DFT results

| Formula | Symmetry | Case | Method | Remark | Result |
|---|---|---|---|---|---|
| InAl3N3Sb | Pm | - | HSE06 | doubtful: it includes the strain energy of another functional's geometry | E_f -0.53 eV atom⁻¹ |
| trigonal Mg1 Se3 Te1 Zn3 | P3m1, #156 | - | HSE06 | - | cell volume per atom 25.4 Å³ per atom |
| trigonal Ba2 Sr1 Te3 | P-3m1, #164 | - | r2SCAN | - | E_f -2.09 eV atom⁻¹ |
| rhombohedral Ba1 Ca1 S2 | R-3m, #166 | (0001) in-plane biaxial strain of +0.8% | LAK | - | E_strain 1.013 meV/atom; half-trace of the in-plane stress tensor (compression negative) 0.731 GPa |
| B20 CoSi | P2_13, #198 | - | PBEsol0 | - | calculated minimum direct band gap 0.394 eV |
| monoclinic Al1 Cu2 Sr1 | C2/m, #12 | - | PBEsol | - | cell volume per atom 20.6 Å³ per atom |
| rhombohedral Be1 Cd3 S2 Se2 | R3m, #160 | (10-10) in-plane biaxial strain of +1%, no out-of-plane cell relaxation | r2SCAN+rVV10 | - | calculated E_gap 1.23 eV |
| tetragonal Pd2 Pt1 Si2 | P4/mbm, #127 | - | PBEsol | - | cell volume per atom 14.1 Å³ per atom |
| tetragonal La1 O8 V2 Y1 | I-4m2, #119 | - | revTPSS | doubtful: it includes the strain energy of another functional's geometry | E_f -2.94 eV atom⁻¹ |
| YWN3 | Pm | +2.4% biaxial strain in the (001) plane, other dimensions held | TASK | - | calculated minimum direct band gap 1.712 eV |
| hexagonal As1 La2 Ni2 P1 | P-6m2, #187 | - | LAK | - | mean density of states in a window of roughly ±0.2 eV centred on EF 0.375 states/eV per atom |
| InAlPAs | Pmm2 | +2% biaxial strain in the (001) plane | rVV10 | - | E_strain 5.475 meV/atom; half-trace of the in-plane stress tensor (compression negative) 1.732 GPa |
| orthorhombic O3 Sr1 | Aea2, #41 | [100]–[010] shear strain: +3% | r2SCAN | without LO-TO splitting | highest-frequency Γ mode without LO–TO splitting 918 cm-1 |
| tetragonal Ge2 W1 | I4/mmm, #139 | (001) in-plane biaxial strain of +1% | PBEsol | - | calculated E_gap 0.00 eV |
| In2AlGaAs2Sb2 | Pm | +1.5% biaxial strain in the (001) plane | PET-OMAD-S (machine-learned potential) | - | cell volume per atom 28.9 Å³ per atom |
| rhombohedral Al2 B1 Ga2 P5 | R3m, #160 | - | HSEsol | - | calculated minimum direct band gap 1.612 eV |